First-principles data

When polar orthorhombic (Pca21) HfO2 with Nd on 6.25% of the cation sites and compensating vacancies on 1.56% of the O sites ((111) film at -2% biaxial strain, one quasi-random Hf30Nd2O63 cell, single domain, axis 1 the long one and 3 along the polarization as counted from fluorite) is calculated with GGA-PBEsol (remark: not checked against measurements), the elastic constant C44 is 84 GPa, the elastic constant C55 is 79 GPa and the elastic constant C66 is 115 GPa.
When polar orthorhombic (Pca21) Hf0.5Zr0.5O2 with Y on 12.5% of the cation sites and W on 6.25% of the cation sites (stress-free, one quasi-random Hf13Zr13Y4W2O64 cell, single domain, axis 1 the long one and 3 along the polarization as counted from fluorite) is calculated with r²SCAN (remark: not checked against measurements), the elastic constant C44 is 81 GPa, the elastic constant C55 is 67 GPa and the elastic constant C66 is 106 GPa.
We ran r²SCAN on polar orthorhombic (Pca21) Hf0.5Zr0.5O2 with Ge on 6.25% of the cation sites (stress-free, one quasi-random Hf15Zr15Ge2O64 cell, single domain, axis 1 the long one and 3 along the polarization as counted from fluorite) (remark: not checked against measurements) and found that its elastic constant C44 is 82 GPa, its elastic constant C55 is 56 GPa and its elastic constant C66 is 101 GPa.
When polar Pca2₁ ZrO$_{2}$ containing La on 6.25% of cation sites together with compensating O-site vacancies on 1.56% of O sites (one Zr$_{30}$La$_{2}$O$_{63}$ quasi-random supercell as a single-domain (001) film, equibiaxial strain of +1%, Voigt axes set with 1 on the long axis and 3 on the polarization vector counted from the fluorite structure) is calculated with r²SCAN (remark: not checked against measurements), the elastic constant C44 is 77 GPa, the elastic constant C55 is 60 GPa and the elastic constant C66 is 90 GPa.
When polar Pca2₁ ZrO$_{2}$ containing Sr on 3.12% of cation sites together with compensating O-site vacancies on 1.56% of O sites (one Zr$_{31}$SrO$_{63}$ quasi-random supercell as a single-domain (111) film, equibiaxial strain of +3%, Voigt axes set with 1 on the long axis and 3 on the polarization vector counted from the fluorite structure) is calculated with r²SCAN (remark: not checked against measurements; the polar phase is strongly distorted), the elastic constant C44 is 53 GPa, the elastic constant C55 is 8 GPa and the elastic constant C66 is 55 GPa.
We ran GGA-PBEsol on polar Pca2₁ ZrO$_{2}$ containing Fe on 18.8% of cation sites together with compensating O-site vacancies on 4.69% of O sites (σ = 0, Zr$_{26}$Fe$_{6}$O$_{61}$ SQS (one configuration), monodomain, direction 1 = longest axis, direction 3 = +P defined from the fluorite structure) (remark: not checked against measurements; the gap is narrow, which makes responses unsure) and found that its elastic constant C44 is 59 GPa, its elastic constant C55 is 43 GPa and its elastic constant C66 is 75 GPa.
When polar orthorhombic (Pca21) ZrO2 with Gd on 6.25% of the cation sites, Sc on 6.25% of the cation sites and compensating vacancies on 3.12% of the O sites (stress-free, one quasi-random Zr28Gd2Sc2O62 cell, single domain, axis 1 the long one and 3 along the polarization as counted from fluorite) is calculated with HSE (remark: not checked against measurements; a more distorted form of the stress-free polar phase is lower), the elastic constant C44 is 73 GPa, the elastic constant C55 is 62 GPa and the elastic constant C66 is 94 GPa.
We ran r2SCAN+rVV10 on polar orthorhombic (Pca21) Hf0.5Zr0.5O2 with Er on 6.25% of the cation sites and compensating vacancies on 1.56% of the O sites ((001) film at +2% biaxial strain, one quasi-random Hf15Zr15Er2O63 cell, single domain, axis 1 the long one and 3 along the polarization as counted from fluorite) (remark: not checked against measurements) and found that its elastic constant C44 is 82 GPa, its elastic constant C55 is 65 GPa and its elastic constant C66 is 98 GPa.